Calculated properties

HSE run on ZnAlPSe (R3m, No. 160) finished: average electron effective mass = 0.35 m0
TASK run on KSrBi (P4/nmm, No. 129) finished: average electron effective mass = 0.27 m0
r²SCAN run on PbSn4Te5 (R-3m, No. 166) (remark: doubtful) finished: average electron effective mass = 0.13 m0
GGA-PBEsol run on La2TaNbN4O2 (Pm, No. 6) finished: average electron effective mass = 0.72 m0
rev-vdW-DF2 run on Cd2Al2S2Se3 (P-3m1, No. 164), on the lattice of Mg2Al2S2Se3 finished: average electron effective mass = 0.27 m0
SCAN+rVV10 run on ZrGe4SiN8 (I-4, No. 82) finished: average electron effective mass = 0.27 m0
r2SCAN+D3(BJ) run on orthorhombic perovskite magnesium metagermanate finished: average electron effective mass = 0.41 m0
rSCAN run on TiSi2O6 (C2, No. 5), +2.4% uniaxial strain along [010] (remark: doubtful) finished: average electron effective mass = 5.71 m0
r²SCAN run on Pb2CaB2Se6 (C2/m, No. 12) finished: average electron effective mass = 0.31 m0
r²SCAN run on MgCdMo2O8 (P2, No. 3) finished: average electron effective mass = 1.77 m0
rev-vdW-DF2 run on mercury(II) cyanamide (P2_1/c, No. 14) finished: average electron effective mass = 1.07 m0
r2SCAN+D3(BJ) run on 4H-gallium(II) selenide, +2.4% shear strain between [11-20] and [0001] finished: average electron effective mass = 0.14 m0; vs experiment: unstrained GaSe (phase not stated): electron mass 0.17 m_e (in the basal plane, direct-gap conduction band minimum)
PBEsol+D3(BJ) run on α-tetrafluoromethane (C2/c, No. 15) finished: average electron effective mass = 2.45 m0
r²SCAN run on YScGa2O6 (P-3, No. 147) finished: average electron effective mass = 0.41 m0
rev-vdW-DF2 run on CdClI (C2/m, No. 12) finished: average electron effective mass = 0.27 m0
HSE run on NaBaTiBiO6 (F-43m, No. 216), +0.5% biaxial strain in the (001) plane (remark: doubtful) finished: average electron effective mass = 0.35 m0
rVV10 run on C6H6O7 (P212121), at 2 GPa (remark: doubtful) finished: average electron effective mass = 5.19 m0
r2SCAN+D3(BJ) run on Hf4SnS9Se (P3m1, No. 156) finished: average electron effective mass = 0.57 m0
HSE run on LuAlH6 (R-3m, No. 166), at 8 GPa (remark: doubtful) finished: average electron effective mass = 0.28 m0
optB88-vdW run on ZrTiGe2O8 (I-4, No. 82), +1.2% biaxial strain in the (001) plane (remark: doubtful) finished: average electron effective mass = 7.23 m0
r2SCAN+D3(BJ) run on La2OS2 (P4/nmm) finished: average electron effective mass = 0.46 m0
HSE06+D3 run on C6H10Br2N2Pt (P2_1/c, No. 14) finished: average electron effective mass = 3.71 m0
GGA-PBEsol run on RaSrSTe (Cm, No. 8) finished: average electron effective mass = 0.40 m0
PBEsol+D3 run on C8H14O4 (P1, No. 1) (remark: doubtful) finished: average electron effective mass = 6.79 m0